Simulation summary

Crystal	Symmetry	Functional	Result
ScTaN2	R3m	DFT-r2SCAN	mean Bader charge (Sc) 1.79 e; mean Bader charge (Ta) 1.80 e; mean Bader charge (N) -1.79 e
MnFeSb	Pnma	DFT-r2SCAN	mean Bader charge (Mn) 0.66 e; mean Bader charge (Fe) 0.01 e; mean Bader charge (Sb) -0.68 e
MgScInS4	Imma	DFT-r2SCAN	mean Bader charge (Mg) 1.71 e; mean Bader charge (Sc) 1.91 e; mean Bader charge (In) 1.41 e; mean Bader charge (S) -1.25 e
Ti3Pd2Al3	Pmmm	DFT-r2SCAN	mean Bader charge (Ti) 1.04 e; mean Bader charge (Pd) -2.11 e; mean Bader charge (Al) 0.37 e
LiCaAlF6	P-31c	DFT-r2SCAN	mean Bader charge (Li) 0.92 e; mean Bader charge (Ca) 1.72 e; mean Bader charge (Al) 2.64 e; mean Bader charge (F) -0.88 e
Ca2Ag4In3	Cmce	DFT-r2SCAN	mean Bader charge (Ca) 1.39 e; mean Bader charge (Ag) -0.64 e; mean Bader charge (In) -0.07 e
KNp(AsO4)2	C2/m	r2SCAN+U	mean Bader charge (K) 0.91 e; mean Bader charge (Np) 2.86 e; mean Bader charge (As) 2.81 e; mean Bader charge (O) -1.17 e
ScHfAg4	P4/mmm	DFT-r2SCAN	mean Bader charge (Sc) 1.59 e; mean Bader charge (Hf) 1.55 e; mean Bader charge (Ag) -0.78 e
Sc4CoPt3	I4/mmm	DFT-r2SCAN	mean Bader charge (Sc) 1.63 e; mean Bader charge (Co) -0.78 e; mean Bader charge (Pt) -1.91 e
YIr3Si2	P6/mmm	DFT-r2SCAN	mean Bader charge (Y) 1.89 e; mean Bader charge (Ir) -1.37 e; mean Bader charge (Si) 1.11 e
La4IrPtI2	P2/m	r2SCAN+rVV10	mean Bader charge (La) 1.45 e; mean Bader charge (Ir) -2.13 e; mean Bader charge (Pt) -2.02 e; mean Bader charge (I) -0.82 e
Sc5Zr5Ga6	Amm2	DFT-r2SCAN	mean Bader charge (Sc) 1.42 e; mean Bader charge (Zr) 1.02 e; mean Bader charge (Ga) -2.04 e
Cs2PaOI5	I4mm	r2SCAN+rVV10	mean Bader charge (Cs) 0.85 e; mean Bader charge (Pa) 2.42 e; mean Bader charge (O) -1.04 e; mean Bader charge (I) -0.62 e
Cu3Au2Ga	Cmmm	DFT-r2SCAN	mean Bader charge (Cu) 0.20 e; mean Bader charge (Au) -0.45 e; mean Bader charge (Ga) 0.31 e
YAm3Ti4O12	P1	r2SCAN+U	mean Bader charge (Y) 2.24 e; mean Bader charge (Am) 1.77 e; mean Bader charge (Ti) 2.19 e; mean Bader charge (O) -1.36 e
Sc12Ni6Pd	Im-3	DFT-r2SCAN	mean Bader charge (Sc) 1.26 e; mean Bader charge (Ni) -1.89 e; mean Bader charge (Pd) -2.83 e